[DD-PBE0 on HSE06 geometries] GaN, V(N) defect, charge +2, spin 1/2, about C3v symmetry, nucleus: Ga with 3 N at 1.89 to 1.90 Å, with the most spin, mean of 3 alike (remark: this charge is never the stable one): e²qQ/h for ⁶⁹Ga = 83.4 MHz, Voronoi spin population of the atom = 0.160 electrons